Calculated properties

compound & system & method & remark & segregation energy from a substitutional site in bulk RhAl (negative if bound) (most stable site) [eV] \\
\hline
RhAl (CsCl prototype), Σ5 (310)[001] symmetric tilt GB, Ge on Al site & one segregated atom for every 0.84 nm² of boundary & RPBE & not checked against measurements & -0.67 \\